Computed values

Ga for Si in plane 1 (site 5, with 2 Ti and 3 Si as neighbours) at a contact of amorphous Ti0.50Si0.50 on Si, wide sample 9 | a tunnelling model on HSE06 + SOC | log10 of the contact resistivity in Ω cm²: -8.62
P substituting for Ge in an amorphous Ti₀.₆₂(Si,Ge)0.38 contact film on Si₀.₅Ge₀.₅ (sample 4, site 6, 7 Ti and 2 Si neighbors) | a tunnelling model on HSE06 + SOC | log10 of the contact resistivity in Ω cm²: -8.68